Simulation summary

amorphous SiO₂ with 4.1 OH groups per square nanometer, reaction O-H* + O-Mo(NtBu)2(NMe2)* → (O)2Mo(NtBu)2* + HNMe2 (later ligand exchange; following O-H* + Mo(NtBu)2(NMe2)2 → O-Mo(NtBu)2(NMe2)* + HNMe2; the grafted Mo is bonded to one O of the surface), 1.45 nm² cell by ωB97M-V//r2SCAN+rVV10 (remark: r2SCAN+rVV10 missed its lab check on barriers; may be largely strain; one patch of a glass that a learned potential made) → forward activation energy 0.60 eV, energy barrier of the reverse surface reaction, from adsorbed products 0.71 eV, energetic span of the reaction path, desorption included (largest rise from any state to a later one) 0.77 eV
Si(100)-(2×1), with one I on each dimer atom, etch step (*Si)2(*SiI)SiI + I(g) → (*Si)2SiI2 + *SiI• (I• breaking the Si-Si dimer bond), 1.18 nm² cell by rev-vdW-DF2//r2SCAN+rVV10 (remark: r2SCAN+rVV10 missed its lab check on barriers; a higher saddle may lie on the way; includes the strain of a crowded layer; semilocal DFT tends to lower or remove radicals' barriers; the saddle may be that of another motion) → ΔE‡ relative to the adsorbed state 1.47 eV
unmodified α-Al₂O₃(0001) surface, etch step CH3Cl(g) → CH3 (on 1 O) + Cl (on 1 Al) (CH3Cl breaking its C-Cl bond), 1.37 nm² cell by r2SCAN+rVV10 (remark: not checked against measurements) → ΔE‡ relative to the adsorbed state 1.12 eV, transition-state energy vs. reactants at infinite separation 0.16 eV, reverse barrier 2.04 eV
OH/NH-covered β-Si₃N₄(0001), with 6.0 OH nm⁻² and 6.0 NH nm⁻², reaction OH* + EtOH → OEt* + H2O (EtOH = ethanol), 1.50 nm² cell by rev-vdW-DF2//r2SCAN+rVV10 (remark: r2SCAN+rVV10 missed its lab check on barriers; the slab has a lower form) → ΔE‡ (from the adsorbed state) 2.10 eV, E_TS − E(separated reactants) 1.37 eV
Si0.5Ge0.5(100)-(2×1), with one H on each dimer atom, etch step (*Ge)2GeF2 + HF(g) + H2O(g) → (*Ge)GeF3 + *GeH + H2O(g) (HF breaking the Ge-Ge back bond, with H2O as the proton's relay; once the site has reacted with 1 HF), 1.22 nm² cell by ωB97M-V//r2SCAN+rVV10 (remark: r2SCAN+rVV10 missed its lab check on barriers; one random arrangement of the alloy) → ΔE‡ relative to the adsorbed state 1.95 eV, transition-state energy vs. reactants at infinite separation 0.97 eV, transition-state energy relative to the adsorbed products 1.46 eV